r2SCAN+rVV10 gives the reaction [C4H12NSi]* + Ru(C6H6)(chd) → [C4H12NSi]Ru(C6H6)* + chd (Ru(C6H6)(chd) = (benzene)(1,3-cyclohexadiene)ruthenium) at a full inhibitor layer of bis(dimethylamino)dimethylsilane (bound by SiMe2(NMe2)2 + H* → SiC4H12N* + C2H7N; 2.1 per nm²), less one molecule per cell, on amorphous SiO2 with 4.1 OH/nm² (surface cell area 1.45 nm²) (remark: not checked against measurements; a spectator ligand has slipped on or left its metal; an unconfirmed saddle; one patch of a glass that a learned potential made; the reference layer relaxed to a lower form; the slab has a lower form) a transition-state energy relative to the separated reactants of 1.85 eV and an activation energy from the adsorbed state of 2.64 eV.